Calculated properties

polar o-HfO2 with 18.8% of the cations replaced by Sb and 4.69% of the O sites left vacant as compensation (stress-free, one quasi-random Hf26Sb6O61 cell) was studied in LDA (remark: not checked against measurements), where its calculated band gap (counting any defect levels) equals 2.33 eV.